{"compound": "Os", "space_group": "No. 194", "system": "S substituting for Os at the I2 intrinsic stacking fault on (0001)", "method": "r2SCAN", "remark": "this method missed its lab check; the reference site may not be converged; a lower structure may be missing", "change in fault energy per 1% of sites, estimated for a dilute random solid solution [mJ/m²]": -39.1}
{"compound": "As_S in free-standing monolayer 1T-HfS2", "method": "r2SCAN+rVV10", "remark": "such values missed their lab check", "(2+/+) charge transition level above the VBM [eV]": 0.18, "(2+/+) charge transition level below the CBM [eV]": 1.45, "charge-state transition energy E(+2/+1) on the absolute vacuum scale [eV]": -6.53, "(+/0) charge transition level above the VBM [eV]": 0.36, "(+/0) charge transition level below the CBM [eV]": 1.27, "charge-state transition energy E(+1/0) on the absolute vacuum scale [eV]": -6.35}